Calculated properties

formula & symmetry & theory & remark & cell volume per atom [A^3/atom] \\
\hline
orthorhombic LaLuO3 & Pnma, No. 62 & PET-MAD-S 1.6+D3(BJ) (machine-learned potential) & - & 14.3 \\
triclinic Bi4Ge2PbSnTe10 & P1, No. 1 & DFT-PBEsol & - & 32.7 \\
monoclinic Br2ClLa & Pm, No. 6 & PET-OMat-S (machine-learned potential) & - & 30.5 \\
monoclinic CdMg4O7Zn2 & C2/m, No. 12 & DFT-PBE & - & 10.4 \\
monoclinic AsBi4BrTe4 & C2/m, No. 12 & r²SCAN+rVV10 & - & 33.4 \\
hexagonal AsBiMn2 & P-6m2, No. 187 & DFT-PBEsol & - & 18.1 \\
CoNi3Si4 & Pm & GFN1-xTB (tight binding) & doubtful: it relaxed to a cell whose proportions differ from the given one's by over 8% & 13.3 \\
tetragonal Na4S4Sn & P-42_1c, No. 114 & PET-OMAD-S (machine-learned potential) & - & 23.5 \\